| formula | symmetry | case | functional | remark | result |
|---|---|---|---|---|---|
| cubic NiSrO<sub>3</sub> | Pm-3m | - | AM05 | doubtful | density of states within about 0.4 eV of the Fermi level 1.107 states/eV per atom; largest spin moment on one atom 0.323 μB |
| trigonal AlGa<sub>3</sub>Cu<sub>4</sub>O<sub>8</sub> | P-3m1 | substitutional N on the O site (NO) (site 1 of 4), 12.5% N | optPBE-vdW | doubtful: the moment doesn't fit the electron count, so bands are partly filled on this k-mesh | net spin moment of the cell 0.868 μB; largest spin moment on one atom 0.377 μB |
| hexagonal GaFeU | P-62m | - | LDA | doubtful | volume 15.2 Å³/atom |
| (11-20)-oriented rhombohedral Co<sub>5</sub>Ir<sub>2</sub> surface | R-3m | 6.5 Å film | optB88-vdW | - | net magnetic moment 1.25 μB/atom |
| orthorhombic FeHfB<sub>4</sub> | Cmmm | substitutional S on the B site (SB) (site 2 of 3), 1 in 16 | r2SCAN | - | lattice constant a 7.206 Å; lattice constant b 9.074 Å; lattice constant c 3.258 Å; mean distance from the doped site to its 3 nearest neighbours 1.877 Å; change in volume per atom 3.775 % |
| Hf4ZnN2S | P-6m2 | O substituting for N, 1 in 8 | r2SCAN+rVV10 | - | substitution energy -0.55 eV |
| tetragonal RuHfPb<sub>2</sub>O<sub>6</sub> | I4/m | - | TM | doubtful: it includes the strain energy of another functional's geometry | formation energy -1.88 eV/atom |
| Fe3GeTe2 | P63/mmc | neutral Te vacancy, 36-atom cell | r2SCAN+D3(BJ) | - | mean outward shift of the defect site's first shell of neighbours 0.081 Å; largest shift of a host atom 0.181 Å |
| (110)-oriented tetragonal Pd<sub>4</sub>Pt<sub>4</sub>Fe surface | I4/mmm | 17.4 Å film | optPBE-vdW | - | theoretical band gap 0.00 eV |
| tetragonal Fe<sub>3</sub>O<sub>4</sub> | I4<sub>1</sub>/amd | substitutional In on the Fe site (InFe) (6-fold site), 1 in 12 | r2SCAN | - | lattice constant a 6.016 Å; lattice constant c 8.512 Å; mean distance from the doped site to its 6 nearest neighbours 2.145 Å; change in volume per atom 2.096 % |
| HgZn3Te4 | P1 | Sb substituting for Te (site 4 of 4), 1 in 16 | HSE06 | - | substitution energy 1.80 eV |
| orthorhombic Al<sub>8</sub>Cu<sub>4</sub>Zr | Immm | neutral C in an interstitial position (C<sub>i</sub>), 26-atom cell | r2SCAN | - | largest shift of a host atom 0.162 Å |
| orthorhombic Pd<sub>2</sub>NiCo<sub>2</sub>Si<sub>10</sub> | Immm | - | PET-OMat-S (machine-learned potential) | - | transverse speed of sound in a polycrystal 2.489 km/s; elastic Debye temperature 346.6 K |
| CuK<sub>2</sub>O<sub>2</sub> | - | slab model of the (110) surface, about 11 Å thick (on the ordered crystal's own axes), with Ni for the outermost Cu | HSE06 | doubtful | theoretical band gap 2.13 eV |
| (010)-oriented orthorhombic HgAgSI surface | P2<sub>1</sub>2<sub>1</sub>2<sub>1</sub> | 11.3 Å film | PBEsol | - | ionization energy 5.79 eV |
| (11-20)-oriented monoclinic AlIn<sub>4</sub>P<sub>4</sub>Sb surface | Cm | 8.4 Å film | sX-LDA | - | theoretical smallest direct gap 1.452 eV |
| CaSc2Pd2 | P4/mbm | neutral Ca vacancy, 30-atom cell | PBEsol | - | density of states within about 0.4 eV of the Fermi level 0.832 states/eV per atom |
| trigonal In<sub>2</sub>V<sub>3</sub>TiC<sub>2</sub> | P3m1 | substitutional Ta on the Ti site (Ta<sub>Ti</sub>), 1 in 4 | PBEsol | - | substitution energy 0.57 eV |
| orthorhombic CoRu<sub>2</sub>Sc<sub>3</sub> | Cmmm | - | SevenNet-0 (machine-learned potential) | - | bulk modulus 144 GPa |
| triclinic Sn<sub>2</sub>W<sub>4</sub>TeS<sub>7</sub>Se<sub>4</sub> | P1 | middle pair | r2SCAN+rVV10 | doubtful: the reference from which the result counts may be unsound | interaction energy of the pair (negative for attraction) 0.260 eV |
| orthorhombic WNbS<sub>3</sub>Te | Pmm2 | substitutional Al on the W site (AlW) (10-fold site), 1 in 4 | rVV10 | - | density of states within about 0.4 eV of the Fermi level 0.463 states/eV per atom |
| monoclinic Ag<sub>2</sub>SiSe<sub>3</sub> | P2<sub>1</sub>/c | - | HSE06 | - | shortest distance between two atoms 2.242 Å |
| orthorhombic WIrO<sub>5</sub> | Amm2 | substitutional Cl on the O site (ClO) (next to 2 Ir and 1 W), 1 in 20 | r2SCAN | doubtful: the cells may differ in a second way, such as a distortion that only some of them made, so their differences needn't come from the stated change | mean distance from the doped site to its 3 nearest neighbours 2.392 Å |
| Li2MgTiO4 | I-4m2 | neutral Ti-on-Mg antisite, 40-atom cell, from the pure elements | HSE06 | doubtful: it includes the strain energy of another functional's geometry | formation energy -0.01 eV |